Computed values

AM05 run on Ti₂HgBr₄ (space group C2/m, monoclinic), Va_Ti⁰ center, 28 atoms per supercell (remark: doubtful: a missing or small moment may come from starting with too little spin, or none) finished: total spin magnetic moment of the cell = 0.001 Bohr magnetons, maximum spin magnetic moment on a single atom = 0.001 Bohr magnetons
r2SCAN meta-GGA run on Ga3AlN3P (space group R3m), C substituting for N, 1 in 12 finished: total spin magnetic moment of the cell = 1 Bohr magnetons, maximum spin magnetic moment on a single atom = 0.375 Bohr magnetons